Simulation summary

Crystal  Symmetry  System  Theory  Remark  Result
bixbyite In2O3  Ia-3  W on In's site next to a vacancy of In, charge +1, spin 1/2, on the In site with 6 O at a mean 2.18 Å and the In site with 6 O at a mean 2.19 Å, about C1 symmetry  r2SCAN on HSE06 geometries  this charge is never the stable one  total spin-up minus spin-down population of the In atoms -0.02 electrons; total spin-up minus spin-down population of the O atoms 1.02 electrons; total spin-up minus spin-down population of the W atoms 0.00 electrons
indium monophosphide  -  complex formed by substitutional O on the P site and substitutional O on the P site, q = +1, S = 1/2, approximate Cs symmetry  DD-PBE0 on HSE06 geometries  this charge is never the stable one  total spin-up minus spin-down population of the In atoms 0.45 electrons; total spin-up minus spin-down population of the O atoms 0.14 electrons; total spin-up minus spin-down population of the P atoms 0.41 electrons